Calculated properties

Calculations on Cu2InGaTe4 (I-42m, tetragonal) with PET-MAD-S 1.6 (machine-learned potential) yield a shear modulus (Hill average) of 21.26 GPa, a Young's modulus (Hill average) of 55.80 GPa, an elastic constant C11 of 66.12 GPa, an elastic constant C12 of 42.16 GPa, an elastic constant C13 of 40.82 GPa and an elastic constant C33 of 66.23 GPa.